Compound	Space group	Theory	Remark	Result
orthorhombic PtNb4	Fmmm	r2SCAN meta-GGA	-	density of states within about 0.2 eV of the Fermi energy 1.034 states/eV per atom
InGa3Sb4	R3m	r2SCAN meta-GGA	without LO-TO splitting	maximum zone-center phonon frequency (no LO-TO splitting) 218 cm⁻¹